Simulation summary

Crystal & Symmetry & Method & Remark & Bulk modulus B [GPa] \\
\hline
VAu3 & P4/mmm & DFT (PBEsol) & not the ground state; doubtful & 183 \\
ZnPdRuY2 & Imm2, no. 44 & DFT (PBEsol) & - & 110 \\
Ir2SrSi2 & I4/mmm, no. 139 & hybrid DFT (HSE06) & - & 123 \\
Au4TiMg & Cmmm, no. 65 & PET-OMAD-S (machine-learned potential) & - & 139 \\
Cu2Ta3ZrHf2 & I4mm, no. 107 & PET-OMat-S (machine-learned potential) & - & 142 \\
HfTeH2 & R3m, no. 160 & PET-OMAD-S (machine-learned potential) & - & 91 \\
Cu4SSeTe2 & P3m1 & MACE-MPA-0 (machine-learned potential) & - & 55 \\
CdNaRbS2 & I-4m2, no. 119 & PET-OMat-S (machine-learned potential) & - & 21 \\